Computed values

Formula & Case & Theory & ΔE$_{vac}$ relative to the adsorbate-free surface [eV] \\
\hline
bare m-HfO$_{2}$(-111) surface & intact adsorbed ZrCp(NMe2)3, coverage 0.76 per nm² & r2SCAN on r2SCAN+rVV10 geometries & -0.70 \\